Simulation summary

| compound | space group | system | functional | remark | nitrogen-14 hyperfine interaction tensor eigenvalue closest to zero [MHz] | ¹⁴N A-tensor eigenvalue of intermediate magnitude [MHz] | ¹⁴N hyperfine A-tensor eigenvalue with the largest absolute value [MHz] | core-polarization contribution to the ¹⁴N isotropic hyperfine coupling constant [MHz] |
|---|---|---|---|---|---|---|---|---|
| cubic BN | F-43m, cubic | carbon–vacancy defect pair (C_B–Vac_B), charge -1, spin 1/2, about Cs symmetry, nucleus: N with 4 B at 1.56 to 1.59 Å, 2.44 Å from the atom with the most spin, mean of 2 alike | HSE | - | 5.51 | 5.58 | 13.3 | -2.33 |
| anatase TiO2 | I41/amd | N on O's site next to Y on Ti's site, charge -1, spin 1/2, about C2v symmetry, nucleus: N with 2 Ti at 1.97 Å and 1 Y at 2.34 Å, part of the defect and with the most spin | HSE | this charge is never the stable one | -16.2 | -18.0 | 92.1 | -39.0 |
| corundum (Al2O3) | - | germanium–nitrogen defect pair (Ge_Al–N_O), charge -1, spin 1/2, about C1 symmetry, nucleus: N with 1 Ge at 1.79 Å and 3 Al at 1.84 to 1.93 Å, part of the defect, 1.79 Å from the atom with the most spin | HSE | this charge is never the stable one | 21.5 | 21.6 | 38.5 | -4.93 |
| tetragonal HfSiO4 | I41/amd, tetragonal | nitrogen–titanium defect pair (N_O–Ti_Hf), charge 0, spin 1/2, about Cs symmetry, nucleus: N with 1 Si at 1.73 Å, 1 Ti at 2.06 Å and 1 Hf at 2.31 Å, part of the defect and with the most spin | HSE | - | -11.5 | -13.2 | 103 | -39.4 |
| 2H-AlN | - | technetium substituting for aluminum (Tc_Al), charge -1, spin 5/2, about C3v symmetry, nucleus: N with 3 Al at 1.84 to 1.85 Å and 1 Tc at 2.14 Å, 2.14 Å from the atom with the most spin | HSE | - | 1.29 | 1.49 | 1.49 | -0.98 |
| zircon (ZrSiO4) | - | nitrogen–phosphorus defect pair (N_O–P_Si), charge +1, spin 1/2, about Cs symmetry, nucleus: N with 1 P at 1.63 Å and 2 Zr at 2.26 to 2.33 Å, part of the defect and with the most spin | HSE | - | -13.1 | -14.7 | 102 | -38.4 |
| hexagonal GaN | - | beryllium–fluorine defect pair (Be_Ga–F_i), charge -1, spin 1/2, about Cs symmetry, nucleus: N with 4 Ga at 1.92 to 1.97 Å, 2.64 Å from the atom with the most spin | HSE | - | 13.3 | 13.4 | 25.6 | -3.80 |
| 4H-SiC | - | carbon–nitrogen defect pair (C_Si–N_C), 4H polytype, charge 0, spin 1/2, on the hexagonal site of C and the quasi-cubic site of Si, about Cs symmetry, nucleus: N with 3 Si at 1.77 Å, part of the defect, 2.76 Å from the atom with the most spin | HSE | - | 7.83 | 7.83 | 11.0 | -0.78 |